Computed values

## amorphous Ga<sub>2</sub>O<sub>3</sub>, Ga atom (bonded to 5 O; 3.82 Å from the defect) at an O vacancy (charge +2; the missing O was bonded to 3 Ga; nearest metals Ga at 2.4 Å, Ga at 2.5 Å, Ga at 2.6 Å, Ga at 3.5 Å and Ga at 3.5 Å)
HSE06 on r2SCAN geometries results
remark: such values missed their lab check; a learned potential made the glass; includes a lasting rearrangement of the glass
quadrupole interaction constant C_Q of the ⁷¹Ga nucleus: -15.3 MHz

## amorphous In-Ga-Zn-O (In:Ga:Zn = 1:3:6), Ga atom (bonded to 4 O; 2.42 Å from the defect) at interstitial H (charge -1; as a hydroxyl; nearest metals Ga at 2.4 Å, Zn at 2.6 Å, In at 2.7 Å, In at 2.7 Å and Zn at 3.0 Å)
LAK on r2SCAN geometries results
remark: such values missed their lab check; a learned potential made the glass; metals trap two of the electrons, and in HSE06 such forms are almost never as stable as charge +1
quadrupole interaction constant C_Q of the ⁷¹Ga nucleus: 19.9 MHz

## amorphous In-Ga-Zn oxide (In:Ga:Zn = 2:2:1), Ga atom (bonded to 4 O; 3.85 Å from the defect) at interstitial H (charge -1; as H on metal; nearest metals In at 1.7 Å, Ga at 2.5 Å, Ga at 2.6 Å, Ga at 3.3 Å and Ga at 3.3 Å)
r2SCAN meta-GGA results
remark: such values missed their lab check; a learned potential made the glass; the structure isn't a minimum in HSE06; usually not the lowest form at this charge
quadrupole interaction constant C_Q of the ⁷¹Ga nucleus: 17.1 MHz
asymmetry η<sub>Q</sub> of the quadrupole coupling tensor: 0.63

## InGaZnO<sub>4</sub> quenched into the amorphous state at 270 K ps⁻¹, Ga atom (bonded to 5 O; 3.73 Å from the defect) at an O vacancy holding one H (charge +1; as H on metal; the missing O was bonded to 1 In and 3 Zn; nearest metals Zn at 1.9 Å, Zn at 1.9 Å, Zn at 2.3 Å, In at 2.4 Å and Ga at 3.6 Å)
r2SCAN meta-GGA results
remark: such values missed their lab check; a learned potential made the glass; the sign means little, as η is near 1
quadrupole interaction constant C_Q of the ⁷¹Ga nucleus: -17.5 MHz
asymmetry η<sub>Q</sub> of the quadrupole coupling tensor: 0.95

## amorphous In-Ga-Zn-O (In:Ga:Zn = 2:3:1), Ga atom (bonded to 5 O and 1 H; to 5 O without the defect; 2.10 Å from the defect) at an O vacancy holding one H (charge -1; as H on metal; the missing O was bonded to 1 In, 2 Ga and 1 Zn; nearest metals Zn at 1.5 Å, Ga at 1.8 Å, Ga at 2.1 Å, Zn at 2.6 Å and In at 3.6 Å)
HSE06 on r2SCAN geometries results
remark: such values missed their lab check; a learned potential made the glass; metals trap two of the electrons, and in HSE06 such forms are almost never as stable as charge +1
quadrupole interaction constant C_Q of the ⁷¹Ga nucleus: 21.6 MHz

## amorphous In-Ga-Zn-O (In:Ga:Zn = 1:2:1), Ga atom (bonded to 4 O; to 5 O without the defect; 3.60 Å from the defect) at interstitial H (charge -1; as a hydroxyl; nearest metals Zn at 2.5 Å, Zn at 2.5 Å, Zn at 2.5 Å, Ga at 3.2 Å and Ga at 3.2 Å)
LAK on r2SCAN geometries results
remark: such values missed their lab check; a learned potential made the glass; metals trap two of the electrons, and in HSE06 such forms are almost never as stable as charge +1; includes a lasting rearrangement of the glass
quadrupole interaction constant C_Q of the ⁷¹Ga nucleus: 23.1 MHz

## amorphous In-Ga-Zn-O (In:Ga:Zn = 3:1:1), Ga atom (bonded to 4 O; 3.93 Å from the defect) at an O vacancy holding one H (charge +1; as H on metal; the missing O was bonded to 2 In and 1 Ga; nearest metals Ga at 1.6 Å, In at 2.2 Å, In at 2.6 Å, In at 3.2 Å and In at 3.6 Å)
HSE06 on r2SCAN geometries results
remark: such values missed their lab check; a learned potential made the glass
quadrupole interaction constant C_Q of the ⁷¹Ga nucleus: -18.7 MHz

## amorphous In-Ga oxide (In:Ga = 1:1), Ga atom (bonded to 4 O; 3.43 Å from the defect) at interstitial H (charge +1; as a hydroxyl; nearest metals Ga at 2.5 Å, Ga at 2.6 Å, In at 2.7 Å, In at 3.0 Å and In at 3.0 Å)
HSE06 on r2SCAN geometries results
remark: such values missed their lab check; a learned potential made the glass
quadrupole interaction constant C_Q of the ⁷¹Ga nucleus: 16.7 MHz

## amorphous In-Ga-Zn-O (In:Ga:Zn = 1:3:2), Ga atom (bonded to 4 O at 1.80 to 1.87 Å), defect-free, melt-quenched sample 4
r2SCAN meta-GGA results
remark: such values missed their lab check; a learned potential made the glass
quadrupole interaction constant C_Q of the ⁷¹Ga nucleus: -10.8 MHz
asymmetry η<sub>Q</sub> of the quadrupole coupling tensor: 0.79